Computed values

compound & space group & case & functional & remark & result \\
\hline
HfCu₂Te₂Se & C2/m, monoclinic & - & r²SCAN with spin–orbit coupling & - & energy separation of the spin-split valence bands 0.00 meV; valence-band spin-splitting coefficient α 0.00 eV Å; conduction-electron spin splitting 0.00 meV; SOC-induced spin-splitting parameter α (conduction band) 0.00 eV Å \\
Hf₆Rb₂O₁₃ & C2/m, monoclinic & - & r2SCAN & - & E(VB) − E(VB−1) 0.01 eV \\
Zn₃Mn₄Sc₂C₃ & C2/c, monoclinic & - & r2SCAN & - & number of electrons in occupied 3d states per Sc atom 2.0; occupied Sc 3d band centre relative to EF -2.58 eV; number of electrons in occupied 3d states per Mn atom 5.8; occupied Mn 3d band centre relative to EF -2.79 eV; number of electrons in occupied 3d states per Zn atom 9.9; occupied Zn 3d band centre relative to EF -7.35 eV \\
La4ZnSn3 & Pmm2 & - & r2SCAN & - & ⟨q_Bader⟩(La) 1.29 e; ⟨q_Bader⟩(Zn) -1.02 e; ⟨q_Bader⟩(Sn) -1.38 e \\
ZnAuZr₂ & P4/mmm, tetragonal & - & r2SCAN & - & number of electrons in occupied 4d states per Zr atom 3.3; occupied Zr 4d band centre relative to EF -1.72 eV; number of electrons in occupied 5d states per Au atom 9.6; occupied Au 5d band centre relative to EF -5.14 eV; number of electrons in occupied 3d states per Zn atom 9.9; occupied Zn 3d band centre relative to EF -7.04 eV \\
Al₆YLa & R3m, rhombohedral & - & r2SCAN & - & mean atomic volume 20.8 Å3/atom \\
NiMg₃Ba & Pm-3m, cubic & - & r2SCAN & - & magnetization M 0.07 μB per atom \\
Sr3YCrO6 & R-3c & - & r²SCAN+U & - & ⟨μ_spin(Cr)⟩ including induced moments 3 Bohr magnetons \\
MnFe₃Sn₂P₆O₂₄ & R3, rhombohedral & - & r²SCAN+U & - & magnetization M 0.03 μB per atom \\
PaYCa₂Sb₄ & P2/m, monoclinic & - & r²SCAN+rVV10 & - & electron density-of-states effective mass 0.61 mₑ; electron effective density of states (Nc) at room temperature 1.2e+19 cm⁻³; energy separation between the two lowest conduction bands 0.02 eV; mh* 0.60 mₑ; density-of-states mass md* for holes 0.94 mₑ; NV (300 K) 2.3e+19 cm⁻³ \\
Sn4SbTe7 & P-3m1 & - & r²SCAN+rVV10 & - & calculated fundamental gap including spin–orbit effects 0.00 eV \\
AlFeKF₆ & C2/c, monoclinic & - & r²SCAN+U & - & electron density-of-states effective mass 22 mₑ; electron effective density of states (Nc) at room temperature 2.6e+21 cm⁻³; energy of the next same-spin conduction band above the lowest conduction band 0.00 eV; energy of the opposite-spin conduction band minimum above the CBM 0.26 eV; density-of-states mass md* for holes 30 mₑ; NV (300 K) 4.1e+21 cm⁻³ \\
GaCuY₂ & P4/mmm, tetragonal & - & r2SCAN & - & EFG Vzz (Ga) -4.94 ×10²¹ V/m²; η of the EFG at Ga 0.00; magnitude of CQ(Ga) 20.4 MHz; highest NQR transition frequency for Ga 10.2 MHz \\
ZnHf₃C₂ & P6₃/mmc, hexagonal & - & r2SCAN & - & bulk elastic modulus 154 GPa \\
In₂VZr₃C₂ & P3m1, trigonal & - & r2SCAN & - & slope of ln(magnetic moment) vs. ln(volume) 3.69; bulk modulus under hydrostatic loading 122 GPa \\
Zr4PTe5 & C2/m & - & r²SCAN+rVV10 & - & worst-axis resistivity scaling figure of merit ρ0 × λ 177 ×10⁻¹⁶ Ω m² \\
Mo₂Hf & P6₃/mmc, hexagonal & - & r2SCAN & - & ⟨q_Bader⟩(Hf) 1.41 e; ⟨q_Bader⟩(Mo) -0.70 e \\
In₃MnTl₃Br₈ & R-3m, rhombohedral & - & r²SCAN+U+rVV10 & - & number of electrons in occupied 6s states per Tl atom 1.9; VBM-referenced center of mass of the occupied Tl 6s partial DOS -4.32 eV; number of electrons in occupied 6p states per Tl atom 0.8; number of electrons in occupied 3d states per Mn atom 5.2; VBM-referenced center of mass of the occupied Mn 3d partial DOS -4.04 eV; number of electrons in occupied 5s states per In atom 1.9 \\
InPbTlF₆ & Imma, orthorhombic & - & r2SCAN & - & heat of formation -2.49 eV atom⁻¹ \\
SbBO₃ & P2₁/c, monoclinic & - & r²SCAN+rVV10 & - & heat of formation -2.00 eV atom⁻¹ \\
OsSrBa₂O₆ & I4/m, tetragonal & - & r2SCAN & - & absolute value of the spin moment μS at the Os site (SOC included) 0.79 Bohr magnetons \\
Cu₂PdMn & Pmmn, orthorhombic & - & r2SCAN & - & magnetization M 1.10 μB per atom \\
Au₂Ag₃Pd₃ & Immm, orthorhombic & - & r2SCAN & - & optical reflectivity R at 450 nm 51 %; optical reflectivity R at 550 nm 57 %; optical reflectivity R at 633 nm 61 %; optical reflectivity R at 650 nm 62 % \\
Ir₂CaSr₃O₉ & P2₁/c, monoclinic & - & r2SCAN & - & DOS at the Fermi level 0.18 per eV per atom \\
Co₆Hf₃P₅ & Pmmn, orthorhombic & - & r2SCAN & - & DOS at EF with SOC 0.46 per eV per atom; SOC-corrected cohesive energy 5.37 eV atom⁻¹ \\
TaTe2 & R-3m & - & r²SCAN+rVV10 & metallic, and in good metals electrons carry most of the heat & B/G 1.55; longitudinal speed of sound 2.71 km/s; transverse elastic wave velocity vt 1.59 km/s; average elastic wave velocity vm 1.77 km/s; characteristic Debye temperature Θ 174 K; minimum lattice thermal conductivity κ_min 0.36 W m-1 K-1 \\
Ba2PdAu7 & P-4m2 & - & r2SCAN & - & number of electrons in occupied 5p states per Ba atom 6.0; occupied Ba 5p band centre relative to EF -13.55 eV; number of electrons in occupied 4d states per Pd atom 9.6; occupied Pd 4d band centre relative to EF -1.97 eV; number of electrons in occupied 5d states per Au atom 9.8; occupied Au 5d band centre relative to EF -4.17 eV \\
RuNi₅Cr₂ & Immm, orthorhombic & 99Ru Mössbauer spectrum & r2SCAN & - & Ru IS vs. Ru metal 0.05 mm/s; nuclear quadrupole coupling constant of ruthenium 0.34 mm/s; EFG Vzz (Ru) 4.36 ×10²¹ V/m²; η of the EFG at Ru 0.33 \\
Mn₄Ag₃SrO₁₂ & Im-3, cubic & - & r²SCAN+U & - & average Bader volume of Ag 13.1 Å³; average Bader volume of Sr 14.0 Å³; average Bader volume of Mn 7.3 Å³; average Bader volume of O 10.8 Å³ \\
CH6N2O3 & Pbcn & - & r²SCAN+rVV10 & - & electron effective mass m* 1.90 mₑ \\
Ti6Zn5Al & Cmmm & - & r2SCAN & - & number of electrons in occupied 3d states per Ti atom 3.2; occupied Ti 3d band centre relative to EF -1.56 eV; number of electrons in occupied 3d states per Zn atom 9.9; occupied Zn 3d band centre relative to EF -7.49 eV; number of electrons in occupied 3p states per Al atom 2.9; occupied Al 3p band centre relative to EF -2.89 eV \\
Ti₇Ca₂O₁₆ & R-3, rhombohedral & - & r2SCAN & - & EFG Vzz (Ca) -1.61 ×10²¹ V/m²; η of the EFG at Ca 0.00; magnitude of CQ(Ca) 1.58 MHz; highest NQR transition frequency for Ca 0.340 MHz \\